DFT results

According to r2SCAN meta-GGA, orthorhombic Hf2N2Te (space group Immm, No. 71) has a ΔHf of -1.66 eV/atom.

According to r2SCAN meta-GGA, Ti4Si2N3 (space group P63/mmc) has a ΔHf of -1.39 eV/atom.

At the r2SCAN meta-GGA level, Ni7Ga (space group Fm-3m) shows a site magnetic moment (max.) of 0.87 μ_B, a magnetic polarization J of 0.54 T, an absolute spin polarisation at the Fermi level of 65 % and an energy change from FM to the most stable non-FM ordering of 38 meV per magnetic atom.

At the HSE06 hybrid DFT level, monoclinic Al2GaZnSiN5 (space group P21, No. 4) shows a calculated band gap of 4.61 eV.